First-principles data

Calculations on hcp Y (space group P63/mmc) (+0.75% uniaxial strain along [11-20]) with r²SCAN yield an electronic density of states near the Fermi level (within about 0.2 eV) of 1.869 states/eV per atom, a Fermi velocity averaged over the Fermi surface of 2.796 10⁵ m/s, an energy difference ΔE with respect to the unstrained lattice of 0.333 meV/atom and a σ_uniaxial (tensile > 0) of 0.478 GPa. With PBE, we obtain for MgZnO2 (space group P3m1, #156) (-1.5% biaxial strain in the (0001) plane) an effective mass of electrons of 0.28 m_e. With PBEsol, we obtain for Mo2C (space group Pbcn, #60) an electronic density of states near the Fermi level (within about 0.4 eV) of 0.564 states/eV per atom. With r²SCAN, we obtain for In5Al2P5Sb2 (space group R3m) a density of 4.567 g/cm³, a mean nearest-neighbor separation of 2.515 Å, a cell length a of 4.221 Å, a cell parameter along the c axis of 72.57 Å and a mean distance d_avg of the 4 nearest atoms from the P site of 2.543 Å. With LDA, we obtain for Ba3ZrHf2O9 (space group P4/mmm, #123) (remark: doubtful) a hole eff. mass (directional harmonic avg.) of 1.191 m_e. With AM05, we obtain for Cu2GaScO4 (space group P-3m1, #164) a hole eff. mass (directional harmonic avg.) of 1.402 m_e. With r²SCAN, we obtain for Cu2CdSnTe2S2 (space group Fmm2, #42) (+3% biaxial strain in the (001) plane) a volume per atom of 26 Å3/atom. With PBEsol, we obtain for AlBAs2 (space group P3m1, #156) a volume per atom of 18 Å3/atom. Calculations on BiTe3 (space group R3m) with PBEsol yield a volume per atom of 31 Å3/atom. With LDA, we obtain for Ga4PAsSb2 (space group I-4) a hole eff. mass (directional harmonic avg.) of 0.086 m_e, an arithmetic mean of the Voigt and Reuss shear moduli of 40.96 GPa, a modulus of elasticity (Hill average) of 102.3 GPa, an elastic stiffness constant C11 of 106.5 GPa and an elastic stiffness constant C12 of 48.20 GPa. With r²SCAN, we obtain for CuZn (space group R-3m, #166) an electronic density of states near the Fermi level (within about 0.2 eV) of 0.259 states/eV per atom. Calculations on AuTe2I (space group Pmma) (-2.4% uniaxial strain along [010], other dimensions held) with r²SCAN yield a mean nearest-neighbor separation of 2.873 Å, a minimum distance from Au to its nearest neighbors of 2.693 Å and a longest Au–X distance (X = first-shell neighbor) of 2.693 Å. With r²SCAN, we obtain for Y3Sc4N7 (space group R-3m, #166) (R-3m order with 29% unlike pairs) a theoretical band gap of 0.4 eV. With GFN1-xTB (tight binding), we obtain for a nanosheet of MoWS4 (+1.5% biaxial strain in its plane) a frequency of the lowest Γ-point optical mode (negative values denote imaginary frequencies) of 112.2 cm^-1. Calculations on CsSrCl3 (space group Cm, #8) (-0.75% uniaxial strain along [100]) with PET-OMAD-S+D3(BJ) (machine-learned potential) (remark: doubtful) yield an energy difference ΔE with respect to the unstrained lattice of 0.111 meV/atom and a σ_uniaxial (tensile > 0) of -0.140 GPa. With PBE0@PBE, we obtain for Mg2CdPAs (space group P3m1, #156) (+1.2% biaxial strain in the (0001) plane) a theoretical band gap of 1.6 eV. With r²SCAN, we obtain for HfZrGe2Se8 (space group C222, #21) a heat of formation of -0.6 eV/atom. With r²SCAN+D3(BJ), we obtain for WMo3S6Se2 (space group Cm, #8) (at 2 GPa) a cell length a of 25.01 Å, a cell parameter along the b axis of 3.184 Å, a cell parameter along the c axis of 5.511 Å, a density of 6.367 g/cm³, a mean nearest-neighbor separation of 2.413 Å and a minimum distance from Se to its nearest neighbors of 2.512 Å. With PBE+SOC, we obtain for hexagonal close-packed V an electronic density of states near the Fermi level (within about 0.2 eV) of 1.713 states/eV per atom. Calculations on HfGeO4 (space group P-4m2, #115) with BLYP yield a theoretical direct band gap of 0.567 eV. Calculations on InGa3Se3S (space group P3m1, #156) (at 3 GPa) with PET-OMat-S+D3(BJ) (machine-learned potential) yield a volume per atom of 23 Å3/atom. With PBE, we obtain for BaLaGaO4 (space group I4mm) (+3% uniaxial strain along [001]) a cell length a of 3.942 Å, a cell parameter along the c axis of 13.38 Å, a density of 6.545 g/cm³, a minimum distance from O to its nearest neighbors of 1.968 Å and a mean ε_trans of -0.736 %. Calculations on wurtzite ZnO with r²SCAN yield a theoretical direct band gap of 1.266 eV. In the lab, it shows a band gap of 3.2 eV (wurtzite). With WC, we obtain for NiPtAgAl (space group P4mm, #99) (remark: doubtful: it includes the strain energy of another functional's geometry) a heat of formation of -0.3 eV/atom.